compound	space group	case	method	remark	ω_max(Γ) [1/cm]
tetragonal SrTiPt₂Ga	I4̄m2, no. 119	-0.5% biaxial strain in the (001) plane	DFT (r2SCAN)	without LO-TO splitting	248